Computed values

With r2SCAN0, we obtain for inverse spinel diiron nickel tetraoxide (Imma, orthorhombic) a spin magnetic moment μ$_{S}$ on the nickel atom of 1.71 μB and a spin magnetic moment μ$_{S}$ on the iron atom of 4.07 μB. Experimentally, NiFe2O4 (Fd-3m) has an ordered moment of 2.22 μB (for Ni, octahedral site, neutron diffraction) and an ordered moment of 4.73 μB (for Fe, octahedral site, neutron diffraction). Calculations on L21 GaTiNi$_{2}$ with MS2 yield a spin magnetic moment μ$_{S}$ on the nickel atom of 0.00 μB and a spin magnetic moment μ$_{S}$ on the titanium atom of 0.00 μB. Calculations on Ni3S4 (Fd-3m) with DFT-LDA yield a spin magnetic moment μ$_{S}$ on the nickel atom of 0.00 μB. Calculations on intermetallic Ni$_{2}$TiAl (Fm$\bar{3}$m, cubic) with HSEsol yield a spin magnetic moment μ$_{S}$ on the nickel atom of 0.20 μB. Calculations on MnCoNiLi$_{3}$O$_{6}$ (C2, monoclinic) with vdW-DF3-opt2 yield a spin magnetic moment μ$_{S}$ on the nickel atom of 1.41 μB and a spin magnetic moment μ$_{S}$ on the manganese atom of 2.40 μB. With vdW-DF-cx, we obtain for orthorhombic Ruddlesden–Popper La-4310 (Cmce, orthorhombic) a spin magnetic moment μ$_{S}$ on the nickel atom of 0.00 μB. With PBE0, we obtain for barium nickel tungstate (Fm$\bar{3}$m, cubic) a spin magnetic moment μ$_{S}$ on the nickel atom of 1.75 μB. When it is measured, the ordered moment is 2.3 μB (perovskite, for Ni, neutron diffraction). With revPBE+D3, we obtain for gamma-Ni$_{31}$Si$_{12}$ a spin magnetic moment μ$_{S}$ on the nickel atom of 0.00 μB. With vdW-DF-cx, we obtain for cubic perovskite potassium trifluoronickelate a spin magnetic moment μ$_{S}$ on the nickel atom of 1.51 μB. As measured, it has an ordered moment of 1.9 μB (perovskite, for Ni, neutron diffraction). Calculations on heazlewoodite (trinickel disulphide) with rVV10 yield a spin magnetic moment μ$_{S}$ on the nickel atom of 0.00 μB.